Q: What does CCSD(T)//ωB97X-D3(BJ) give for the gas-phase dissociation 4-MeOC6H4NH2 → C7H8NO (SMILES COc1ccc([NH])cc1) + H (parent molecule: 4-methoxyaniline) (remark: not checked against measurements)?
A: The ΔE_diss(0 K) is 3.74 eV.

Q: What does PBE0-D3(BJ)//ωB97X-D3(BJ) give for the gas-phase dissociation CuF(hfac) → Cu(hfac) + F (hfac: hexafluoroacetylacetonato) (remark: not checked against measurements)?
A: The ΔE_diss(0 K) is 3.72 eV.

Q: What does ωB97M-V//ωB97X-D3(BJ) give for the gas-phase dissociation Mo(NCMe)2 → Mo(NCMe) + MeCN (NCMe: acetonitrile) (remark: not checked against measurements)?
A: The ΔE_diss(0 K) is 1.71 eV.

Q: What does CCSD(T)//ωB97X-D3(BJ) give for the gas-phase dissociation AlMe2(NC4H8) → AlMe(NC4H8) + CH3 (ligand: pyrrolidino) (remark: not checked against measurements)?
A: The ΔE_diss(0 K) is 3.57 eV.

Task: estimate the PBE0-D3(BJ)//ωB97X-D3(BJ) result for the reaction Cr(CO)5(PF3)(g) → Cr(CO)4(PF3)(g) + CO(g) (remark: not checked against measurements).
Answer: ΔE_diss(0 K) 1.95 eV

Task: estimate the ωB97M-V//ωB97X-D3(BJ) result for the gas-phase dissociation Te(NH2)(NHtBu) → Te(NHtBu) + NH2 (remark: not checked against measurements).
Answer: ΔE_diss(0 K) 2.24 eV

Task: estimate the ωB97M-V//ωB97X-D3(BJ) result for the gas-phase dissociation BMe2(SiMe3) → BMe2 + SiMe3 (remark: not checked against measurements).
Answer: ΔE_diss(0 K) 3.72 eV

Task: estimate the CCSD(T)//ωB97X-D3(BJ) result for the gas-phase dissociation SnEt2Cl2 → SnEt2Cl + Cl (remark: not checked against measurements).
Answer: ΔE_diss(0 K) 4.08 eV

Q: What does PBE0-D3(BJ)//ωB97X-D3(BJ) give for the gas-phase dissociation SeCl(OSiMe3) → SeCl + OSiMe3 (remark: not checked against measurements)?
A: The ΔE_diss(0 K) is 2.76 eV.

Q: What does CCSD(T)//ωB97X-D3(BJ) give for the gas-phase dissociation InF3(OMe2) → InF3 + Me2O (remark: not checked against measurements)?
A: The ΔE_diss(0 K) is 1.24 eV.

Q: What does PBE0-D3(BJ)//ωB97X-D3(BJ) give for TiCl4·THF(g) → TiCl4(g) + THF(g) (thf: tetrahydrofuran) (remark: not checked against measurements)?
A: The ΔE_diss(0 K) is 0.56 eV.

Q: What does ωB97M-V//ωB97X-D3(BJ) give for the gas-phase dissociation TiCl3(dmae) → TiCl3 + dmae (dmae: 2-dimethylaminoethoxo) (remark: not checked against measurements)?
A: The ΔE_diss(0 K) is 4.23 eV.

Task: estimate the CCSD(T)//ωB97X-D3(BJ) result for the gas-phase dissociation WMe6 → WMe5 + CH3 (remark: not checked against measurements).
Answer: ΔE_diss(0 K) 1.57 eV

Task: estimate the B2GP-PLYP-D3(BJ)//ωB97X-D3(BJ) result for the gas-phase dissociation NbCl4(NHtBu) → NbCl3(NHtBu) + Cl (remark: not checked against measurements).
Answer: ΔE_diss(0 K) 3.06 eV

Q: What does r2SCAN-D4//ωB97X-D3(BJ) give for the gas-phase dissociation W(CO)5(NMe3) → W(CO)5 + NMe3 (remark: not checked against measurements)?
A: The ΔE_diss(0 K) is 1.56 eV.

Task: estimate the PBE0-D3(BJ)//ωB97X-D3(BJ) result for the gas-phase dissociation La(NH2)(OiPr)2 → La(NH2)(OiPr) + OiPr (remark: not checked against measurements).
Answer: ΔE_diss(0 K) 4.54 eV

Task: estimate the CCSD(T)//ωB97X-D3(BJ) result for the gas-phase dissociation C5Me5H → C9H13 (SMILES CC1=C(C)C(C)=C(C)[CH]1) + CH3 (parent molecule: pentamethylcyclopentadiene) (remark: not checked against measurements).
Answer: ΔE_diss(0 K) 2.94 eV

Q: What does r2SCAN-D4//ωB97X-D3(BJ) give for the reaction Co(CF3)(CO)4(g) → Co(CO)4(g) + CF3(g) (remark: not checked against measurements; the double hybrid and the other functionals disagree)?
A: The ΔE_diss(0 K) is 2.10 eV.

Task: estimate the B2GP-PLYP-D3(BJ)//ωB97X-D3(BJ) result for the gas-phase dissociation CoCp(CO)(OH2) → CoCp(CO) + H2O (remark: not checked against measurements; a ground state's spin is unsure; spin-contaminated).
Answer: ΔE_diss(0 K) -0.32 eV

Q: What does PBE0-D3(BJ)//ωB97X-D3(BJ) give for YCl2(NiPr2) → YCl(NiPr2) + Cl (gas phase) (remark: not checked against measurements)?
A: The ΔE_diss(0 K) is 5.40 eV.

Q: What does PBE0-D3(BJ)//ωB97X-D3(BJ) give for the gas-phase dissociation Ru(CO)2(tBu-dad) → Ru(CO)(tBu-dad) + CO (tBu-dad: 1,4-di-tert-butyl-1,4-diazabutadiene) (remark: not checked against measurements; a ground state's spin is unsure)?
A: The ΔE_diss(0 K) is 2.06 eV.

Task: estimate the B2GP-PLYP-D3(BJ)//ωB97X-D3(BJ) result for the gas-phase dissociation ZrCl3(hmds) → ZrCl2(hmds) + Cl (hmds: bis(trimethylsilyl)amido) (remark: not checked against measurements).
Answer: ΔE_diss(0 K) 5.06 eV

Q: What does ωB97M-V//ωB97X-D3(BJ) give for the gas-phase dissociation PtCp2 → PtCp + Cp (remark: not checked against measurements)?
A: The ΔE_diss(0 K) is 3.49 eV.

Task: estimate the ωB97M-V//ωB97X-D3(BJ) result for the gas-phase dissociation MnCp(CO)(NH3) → MnCp(CO) + NH3 (remark: not checked against measurements; a ground state's spin is unsure).
Answer: ΔE_diss(0 K) 0.53 eV

Q: What does r2SCAN-D4//ωB97X-D3(BJ) give for the reaction Cr(CO)5(N2)(g) → Cr(CO)4(N2)(g) + CO(g) (remark: not checked against measurements)?
A: The ΔE_diss(0 K) is 1.82 eV.

Q: What does ωB97M-V//ωB97X-D3(BJ) give for the gas-phase dissociation Ti(OMe)4(NHMe2) → Ti(OMe)4 + HNMe2 (remark: not checked against measurements)?
A: The ΔE_diss(0 K) is 0.62 eV.

Q: What does PBE0-D3(BJ)//ωB97X-D3(BJ) give for the gas-phase dissociation In(NH2)(NHtBu)2 → In(NHtBu)2 + NH2 (remark: not checked against measurements)?
A: The ΔE_diss(0 K) is 2.87 eV.

Task: estimate the B2GP-PLYP-D3(BJ)//ωB97X-D3(BJ) result for Co(CO)2(NO)·py(g) → Co(CO)2(NO)(g) + py(g) (py: pyridine) (remark: not checked against measurements).
Answer: ΔE_diss(0 K) 1.23 eV

Q: What does B2GP-PLYP-D3(BJ)//ωB97X-D3(BJ) give for YCl3·py(g) → YCl3(g) + py(g) (py: pyridine) (remark: not checked against measurements)?
A: The ΔE_diss(0 K) is 1.75 eV.

Q: What does r2SCAN-D4//ωB97X-D3(BJ) give for the gas-phase dissociation SiCl3(hfac) → SiCl2(hfac) + Cl (hfac: hexafluoroacetylacetonato) (remark: not checked against measurements)?
A: The ΔE_diss(0 K) is 2.30 eV.

Task: estimate the CCSD(T)//ωB97X-D3(BJ) result for the reaction PtBr2(CO)2(g) → PtBr2(CO)(g) + CO(g) (remark: not checked against measurements).
Answer: ΔE_diss(0 K) 1.69 eV

Task: estimate the CCSD(T)//ωB97X-D3(BJ) result for the gas-phase dissociation SiF2(NHtBu) → SiF2 + NHtBu (remark: not checked against measurements).
Answer: ΔE_diss(0 K) 2.33 eV